Computed values

TiGaSi (Cmcm); MN15-L; theoretical band gap 0.00 eV